First-principles data

Compound; Symmetry; Theory; Calculated VBM–CBM gap [eV]
YLu3S3O4; No. 38; HSE; 2.99